First-principles data

AlNbO4 [P-4m2]
functional: vdW-DF
remark: doubtful
harmonic mean of the directional hole effective masses: 1.816 m₀

HfSe2 [P63/mmc]
functional: DFT-LDA
remark: doubtful
D(E) averaged from about 0.2 eV below to about 0.2 eV above EF: 0.186 states/eV per atom